At the HSE06 level, Mo<sub>3</sub>Ge<sub>4</sub>Si<sub>2</sub> (space group C222) shows an average electron effective mass of 0.45 m_0.

At the r2SCAN level, Pb<sub>3</sub>MgS<sub>4</sub> (space group Amm2) shows an average electron effective mass of 0.22 m_0.

According to r2SCAN, ordered Cd<sub>0.25</sub>Zn<sub>0.75</sub>O (space group P-4m2) has an average electron effective mass of 0.13 m_0.

According to r2SCAN, BaSrZn4O6 (space group C2/m) has an average electron effective mass of 0.31 m_0.

At the M06-SX level, Sr<sub>2</sub>AuAs (space group R-3m) shows an average electron effective mass of 0.23 m_0.

According to HSE06, Al<sub>3</sub>GaSb<sub>3</sub>P (space group R3m) has an average electron effective mass of 0.16 m_0.

At the LDA level, Al<sub>2</sub>SiS (space group I-42d) shows an average electron effective mass of 0.33 m_0.

According to PBEsol, NaAgCaPbCl<sub>6</sub> (space group R3) has an average electron effective mass of 1.30 m_0.

At the r²SCAN-L level, BaSiSe<sub>3</sub> (space group C2/m) shows an average electron effective mass of 0.78 m_0.

At the r2SCAN level, YSc<sub>2</sub>InN<sub>4</sub> (space group Cmmm) shows an average electron effective mass of 0.34 m_0.

According to MGGAC, AuSbSe2 (space group R-3m) has an average electron effective mass of 0.25 m_0.

According to PBEsol, CuAgCl<sub>2</sub> (space group P-4m2) has an average electron effective mass of 0.16 m_0.

According to r2SCAN, Na3BiSb2Te6 (space group C2/m) has an average electron effective mass of 0.16 m_0.

At the SG4 level, stannite Ag2ZnGeS4 shows an average electron effective mass of 0.12 m_0.

At the TPSS level, MgGa4As4Se (space group R3m) shows an average electron effective mass of 0.04 m_0.

At the optB86b-vdW level, Pb<sub>4</sub>Se<sub>2</sub>TeS (space group Cm) (remark: doubtful) shows an average electron effective mass of 0.15 m_0.

According to TASK, CsRbPbBrI<sub>3</sub> (space group Imm2) has an average electron effective mass of 0.23 m_0.

According to TASK, Ca2ZnH3O3F3 (space group Cm) has an average electron effective mass of 0.62 m_0.

At the optB88-vdW level, CsCaH<sub>2</sub>F (space group P4/mmm) shows an average electron effective mass of 0.47 m_0.

At the HSE03 level, HfZrGe<sub>2</sub>O<sub>8</sub> (space group Cm) shows an average electron effective mass of 0.61 m_0.

At the mTASK level, AcScSO<sub>6</sub> (space group P312) shows an average electron effective mass of 0.80 m_0.

At the SOGGA level, Ag2CdGeS2Te2 (space group C2) (remark: doubtful: the gap is so narrow that the bands may be inverted) shows an average electron effective mass of 0.07 m_0.

At the r²SCAN+D4 level, Lu2TeSeH2 (space group P-6m2) (1 + 1 superlattice) shows an average electron effective mass of 0.24 m_0.

At the MS1 level, Mg2Nb2S7 (space group C2/m) shows an average electron effective mass of 0.53 m_0.